DFT results

* 2H-MoSe2 (space group P63/mmc), Sn on Se's site, with the pure elements as reservoirs: r²SCAN+rVV10 with HSE06 band edges (remark: not checked against measurements) formation energy with the Fermi level at midgap 2.85 eV, equilibrium charge state for a mid-gap Fermi level -1 e